DFT results

ωB97M(2)//PBE0-D3(BJ) predicts that the gas-phase reaction La(dmap)3 + H2O → La(OH)(dmap)2 + Hdmap (dmap: 1-dimethylamino-2-propoxo) (remark: not checked against measurements; the saddle lies below the separated products; the reactants first form a complex; the barrier from the reactants' complex may be much higher) has an enthalpy of activation, ΔH‡, at T = 298 K for a single step, with separated reactants as the zero of enthalpy of -59.0 kJ mol⁻¹.

DFT (r2SCAN) predicts that substitutional Cu on the Hf site in polar orthorhombic hafnium(IV) oxide in Pca21, No. 29 has a Bader charge of the Cu atom in charge state +4 of 1.39 e, a Bader charge of the Cu atom in charge state +3 of 1.36 e, a Bader charge of the Cu atom in charge state +1 of 1.44 e, a Bader charge of the Cu atom in charge state -1 of 1.44 e, a Bader charge of the Cu atom in charge state -2 of 1.24 e and a Bader charge of the Cu atom in charge state -3 of 0.74 e.

r2SCAN on r2SCAN+rVV10 geometries gives one HF molecule in hydrogenated amorphous silicon nitride (SiN:H) with 20% H (modelled as Si44N62H26) (remark: not checked against measurements; the glass is a bond-switching model; for the intact gas, which may also react with the glass) an energy of solution at the energetically preferred site (w.r.t. the free gas, negative means bound, median of 5 model cells) of -0.62 eV.

r2SCAN+rVV10 predicts that the reaction [C6H5N]H* + Mo(NtBu)2(NMe2)2 → [C6H5N]Mo(NtBu)2(NMe2)* + HNMe2 (Mo(NtBu)2(NMe2)2 = bis(tert-butylimido)bis(dimethylamido)molybdenum) at a full inhibitor layer of aniline (bound by aniline + OH* → C6H6N* + H2O; 4.5 per nm²), less one molecule per cell, on a-Al2O3 (7.2 OH/nm²) (1.11 nm² cell) (remark: one patch of a glass that a learned potential made; the slab has a lower form) has a q_Bader of the reacting H atom at the transition state of 0.46 e and a q_Bader of the reacting Mo atom at the transition state of 2.26 e.